Computed values

V3Mo3B4 (C2), Ti substituting for V (6-fold site), 1 in 9 | r2SCAN | substitution energy -0.33 eV
Mg2Ni3As (R-3m), neutral Ni vacancy, 24-atom cell | LDA | density of states within about 0.4 eV of the Fermi energy 0.512 states/eV per atom
KTe₅Tl (Cm), neutral Te self-interstitial, 28-atom simulation cell | PBEsol | maximum host-atom displacement 2.165 Å
Ba5Nb4O15 (P-3m1) | PBEsol | E_f -3.02 eV atom⁻¹
Ta2Mo3 (I4/mmm) | SOGGA | density of states within about 0.4 eV of the Fermi energy 0.562 states/eV per atom
Nb₃Ta₁₀ (P1̄) | r2SCAN+SOC | density of states within about 0.4 eV of the Fermi energy 1.295 states/eV per atom
N₅Nb₂Ta₃ (P6̄m2) | PBEsol | density of states within about 0.4 eV of the Fermi energy 0.123 states/eV per atom | G_Hill 245.6 GPa | Hill-averaged Young's modulus 598.0 GPa | elastic modulus C11 645.8 GPa | elastic modulus C12 218.3 GPa | elastic modulus C13 154.9 GPa
willemite-type GeO₄Zn₂, neutral O-site vacancy (site 3 of 4), 42-atom cell, chemical potentials of the pure elements | SevenNet-l3i5+D3(BJ) (machine-learned potential) | E_form 4.08 eV